Calculated properties

BeSr2P2 (space group Cmc21) by PBEsol → Debye temperature from elastic constants 339.3 K
SiTeS (space group I212121) by PET-OMAD-S (machine-learned potential) → Debye temperature from elastic constants 223.8 K
AuSr2As (space group R-3m) by MACE-MPA-0 (machine-learned potential) → Debye temperature from elastic constants 156.0 K
MgCd2ZnO4 (space group Pmm2) by PBEsol → Debye temperature from elastic constants 303.7 K
MgAsPN4 (space group Cc) by PBEsol → Debye temperature from elastic constants 565.2 K
HfPdGeSi (space group Pmn21) by r²SCAN → Debye temperature from elastic constants 287.6 K
Pd5Os (space group Cmmm) by HSE06 → Debye temperature from elastic constants 352.3 K
AlHf2Si2 (space group Immm) by PBEsol → Debye temperature from elastic constants 405.7 K